With HSE06 hybrid DFT, we obtain for the (100) facet of Hg₄CdSe₃Te₂ in Imm2, no. 44 (6.7 Å film) a calculated energy gap of 1.24 eV.
With WC, we obtain for Cs3Ag2I in C2/c a calculated energy gap of 1.93 eV.
Calculations on the (10-10) facet of InPtTh in P-62m, no. 189 (13.0 Å film) with HSE06 hybrid DFT yield a calculated energy gap of 0.00 eV.
With GGA-PBEsol, we obtain for a (001) surface slab of Ir₂O₂F₃ (about 11 Å thick (on the ordered crystal's own axes), with Cl for the outermost F) a calculated energy gap of 0.00 eV.